Computed values

CsInW2O8 (P-3m1), -3% biaxial strain in the (10-10) plane, other dimensions held by r2SCAN (remark: without LO-TO splitting) → ω_max(Γ) 1038 cm-1
Al6Si5 (R-3c), -1.6% biaxial strain in the (0001) plane by MACE-MPA-0 (machine-learned potential) (remark: without LO-TO splitting) → ω_max(Γ) 383 cm-1
InTe (Fm-3m), +4.5% shear strain between [001] and [110] by r2SCAN (remark: without LO-TO splitting) → ω_max(Γ) 84 cm-1
TaV4W (F-43m) by HSE06 (remark: without LO-TO splitting) → ω_max(Γ) 420 cm-1
Ti3Te2 (I4/mmm), on the lattice of Hf3Te2 by rVV10 (remark: without LO-TO splitting) → ω_max(Γ) 280 cm-1
AgCuTl2S4 (I-42m), +3.6% biaxial strain in the (001) plane, other dimensions held by r2SCAN (remark: without LO-TO splitting) → ω_max(Γ) 260 cm-1
Rb2AuBr (Cmcm) by PET-MAD-S 1.6 (machine-learned potential) (remark: without LO-TO splitting) → ω_max(Γ) 113 cm-1
FeAl3 (P42/mnm) by PBEsol (remark: without LO-TO splitting) → ω_max(Γ) 441 cm-1
Zr8LiPdAg2 (I4/mmm), +3% shear strain between [100] and [001] by PBEsol (remark: without LO-TO splitting) → ω_max(Γ) 418 cm-1
Na2CdSiSe2Te2 (C2) by SevenNet-0+D3(BJ) (machine-learned potential) (remark: without LO-TO splitting) → ω_max(Γ) 449 cm-1
Ag2Cu2TiSe4 (I-42m), on the lattice of Ag2Cu2TiS4 by HSE06 (remark: without LO-TO splitting) → ω_max(Γ) 365 cm-1
LiSnAs (R-3m) by r2SCAN (remark: without LO-TO splitting) → ω_max(Γ) 332 cm-1